First-principles data

Formula & Space group & Case & Functional & Remark & E$_{vac}$ − E$_{CBM}$ [eV] & experiment \\
\hline
Hf1 S3 Se1 Zr1 & C2/m & atomically thin sheet, 3-layer stack & LDA & - & 5.65 & - \\
(100) Br3 Cl1 Cs2 Hg1 surface & Immm & 8.2 Å thick & LDA & - & 4.03 & - \\
ZrS2Br2 & - & neutral S-on-Br antisite in a sheet, 30-atom cell & r2SCAN & doubtful & 5.83 & - \\
(001) ordered Sn$_{0.25}$Ge$_{0.75}$ surface & Cmcm & H-terminated 8.3 Å slab & r2SCAN+SOC & - & 3.49 & - \\
O4 Sn3 Zn1 & Amm2 & atomically thin sheet, 1L nanosheet & BEEF-vdW & doubtful & 2.72 & - \\
KNaZnO2 & C2/c & (010) surface, 9.6 Å film & PBEsol & - & 1.18 & - \\
(010) Cd2 Mg2 S1 Te3 surface & Cm & 4.4 Å thick & r2SCAN & - & 3.13 & - \\
La2 O1 S2 & - & (010) thin film, ≈8-Å-thick layer, indices in the ordered crystal's lattice basis & HISS & - & 2.28 & - \\
(001) lead sesquioxide surface & Pnma & 5.9 Å thick & mBEEF & - & 3.93 & - \\
(001) K1 O6 Sc1 Ti2 surface & C2/c & 5.9 Å thick & PBEsol & - & 2.28 & - \\
(110) Al2 Si1 Te1 surface & I-42d & 10.5 Å thick & PBEsol & - & 4.56 & - \\
(100) Ba1 Bi1 F1 S2 surface & P4/nmm & 10.5 Å thick & vdW-DF3-opt1 & - & 4.61 & - \\
ordered SnS$_{1.5}$Te$_{0.5}$ & Pmc2$_{1}$ & atomically thin sheet, 1L nanosheet & HSE06+D3(BJ) & doubtful & 5.50 & - \\
(10-10) Bi1 K2 Na1 surface & P6$_{3}$/mmc & 9.8 Å thick & HSE06 & - & 2.33 & - \\
In2Ga4Te5Se & - & neutral Se-on-Te antisite (site 5 of 5) in a sheet, 36-atom cell & HSE06 & doubtful & 3.41 & - \\
Mg2MnCl6 & C2/m & sheet, 1 layer & HSE06 & - & 2.90 & - \\
(010) Ag2 S5 Sr2 Zr1 surface & C2/m & 5.8 Å thick & TASK & - & 3.92 & - \\
Hf2 S5 Se1 Sn1 & Cm & atomically thin sheet, 2-layer stack & rVV10 & doubtful & 5.81 & - \\
(001) Ag1 Ba1 I3 surface & C2/m & 15.2 Å thick & rMS-RPBEl & - & 2.15 & - \\
(100) bismuth oxysulfide surface & Pnnm & 3.8 Å thick & PBEsol & - & 3.37 & - \\
(110) O4 Ti1 V1 surface & C222$_{1}$ & 4.6 Å thick & HSE06 & - & 4.95 & - \\
GaBNP & P3m1 & (11-20) surface, 6.4 Å film & r2SCAN & - & 3.66 & - \\
La2GeI2 & R-3m & sheet, 2 layers & LDA & - & 4.75 & - \\
(100) Cd2 Hg1 S2 Te1 surface & I-4m2 & 8.6 Å thick & HSE06 & - & 4.18 & - \\
(110) Ca2 O8 Ti3 surface & C2/m & 10.4 Å thick & HISS & - & 2.26 & - \\
(11-20) Al1 Ge2 In1 Sr1 surface & P3m1 & 6.5 Å thick & HSE06 & - & 3.86 & - \\
(10-11) quicklime surface & P6$_{3}$/mmc & 8.3 Å thick & r2SCAN & - & 2.68 & CaO (Fm-3m): electron affinity 1 eV \\
PbBi2S4 & R-3m & sheet, 2 layers & HSE06 & - & 5.12 & - \\
(100) hafnium germanate surface & P-42$_{1}$m & 9.2 Å thick & HSE06 & - & 3.60 & - \\
(010) As1 Cd1 P1 Si1 surface & Cc & 4.1 Å thick & r2SCAN & - & 4.33 & - \\
Cd2Zn3S4Se & I-4m2 & (100) surface, 7.9 Å film & AM05 & - & 3.56 & - \\
(001) As1 Ir1 Te1 surface & P2$_{1}$3 & 12.3 Å thick & mBEEF & - & 4.79 & - \\